r²SCAN gives substitutional N at the O site in low-density amorphous InGaZnO4 (ρ = 5.24 g/cm³) (charge state 0, bond lengths N–Zn 1.89 and 1.91 Å, N–In 2.10 Å) (remark: a learned potential made the glass) a net atomic charge of that N from Bader analysis of -1.06 e. r²SCAN on HSE06 geometries predicts that P on Si's site next to a vacancy of O in α-quartz SiO2 (P3221) (charge 0, spin 1/2, about C1 symmetry, nucleus: Si with 3 O at 1.64 Å, with the most spin) (remark: the isotropic part lacks core polarization) has a ²⁹Si Fermi contact term of -974 MHz and an anisotropic ²⁹Si hyperfine constant b (A∥ = a + 2b) of -40.0 MHz.